At the HSE06-D3(BJ)//r2SCAN+rVV10 level, the reaction Al* + TMEDA(g) → Al(TMEDA)* (TMEDA = tetramethylethylenediamine) at the added Al atom (originally bonded to 5 F) on α-AlF3(01-12) with one added AlF3 unit (1.92 nm² cell) (remark: not checked against measurements) shows a ligand uptake energy (negative = exothermic) of -2.63 eV.

According to HSE06 hybrid DFT, interstitial hydrogen in amorphous gallium zinc oxide (Ga:Zn = 1:5) (average over sites) (remark: a learned potential made the glass; not checked against measurements; the RPA puts such levels lower in energy; some of its traps are shallow in r2SCAN, and may ionise in a larger cell) has a transition level (+/−) below Ec of -0.45 eV and a trap depth below EC of the (+1/-1) level, after any downhill migration hop in each charge state of -0.45 eV.